Computed values

- O dangling bond (backed by one Si) with added CH3 near the interface of SiO2 on the polar faces of 4H-SiC, 3.3 Å into the a-SiO2 from interface 1, (0001) Si face of 4H-SiC in contact with SiO2: TASK (remark: one site in one model; a metastable level in HSE06; a lower structure may be missing; the carrier is trapped on other atoms nearby; the same calculation in HSE06 missed its lab check) transition level above valence band of 4H-SiC (+2/+1) 0.66 eV